Simulation summary

* Ni2GeS4 [Fd-3m], +3% biaxial strain in the (001) plane, other dimensions held: r²SCAN+SOC D(E) averaged from about 0.4 eV below to about 0.4 eV above E_F 0.740 states/eV per atom, ΔE vs. the undeformed cell 17.50 meV atom⁻¹, half-trace of the in-plane stress tensor (compression negative) 5.173 GPa
* scandium niobium nitride (ScNbN2) [P-3m1]: r²SCAN D(E) averaged from about 0.4 eV below to about 0.4 eV above E_F 0.181 states/eV per atom, ΔE relative to the P63/mmc configuration 189.0 meV atom⁻¹
* Ba3Sr3Pb2SbGe3 [C2]: rev-vdW-DF2 D(E) averaged from about 0.4 eV below to about 0.4 eV above E_F 0.545 states/eV per atom
* TaSn3S4Te4 [Pm]: r²SCAN+D3(BJ) D(E) averaged from about 0.4 eV below to about 0.4 eV above E_F 0.283 states/eV per atom